- Fe3Mn2Ni (space group C2/m), at 9 GPa: PBEsol net magnetization 0.07 μ_B/atom
- V2TiReS8 (space group Pmm2), Pmm2 order with 57% unlike pairs: LDA net magnetization 0.08 μ_B/atom
- Rh₂FeHf₃ (space group P4/mmm, no. 123), ε_biax = +2.4% in the (001) plane, all other strains zero: AM05 (remark: doubtful) net magnetization 0.14 μ_B/atom
- Pt₂FeTi (space group I4/mmm, no. 139): PBEsol+SOC net magnetization 0.61 μ_B/atom
- FeNi2Ga (space group P4/mmm): HSE06 net magnetization 0.99 μ_B/atom; vs lab value: FeNi2Ga (orthorhombic martensite): saturation moment per atom = 0.792 μB (5 K)
- SnInCo₂Ir₂Hf₂ (space group P-4m2, no. 115): PBEsol+SOC net magnetization 0.37 μ_B/atom
- Pd₂Pt₃Fe₂ (space group C2/m, no. 12), 120° spin-spiral state: r2SCAN net magnetization 0.00 μ_B/atom
- CrLaC₂ (space group Amm2, no. 38), at 2 GPa: OFR2 net magnetization 0.37 μ_B/atom
- ZnAgGd₂ (space group P4/mmm, no. 123), ε_biax = +2% in the (001) plane, all other strains zero: optB88-vdW+U+SOC net magnetization 3.71 μ_B/atom
- Co₆SiSb (space group P4/mmm, no. 123): MVS net magnetization 0.95 μ_B/atom
- AlCoRuMo (space group Pmmm, no. 47): HSEsol net magnetization 0.48 μ_B/atom
- TiMnH₆ (space group R-3m, no. 166): HSE06 net magnetization 0.35 μ_B/atom
- MnNb2O6 (space group P42/mnm), on the lattice of CuNb2O6: TASK net magnetization 0.56 μ_B/atom
- MoMgF₆ (space group Fm-3m, no. 225): LDA net magnetization 0.25 μ_B/atom
- YFeO3 (space group R-3c): LDA net magnetization 0.69 μ_B/atom
- NiGdO₂ (space group P4/mmm, no. 123), at 12 GPa: TASK net magnetization 1.97 μ_B/atom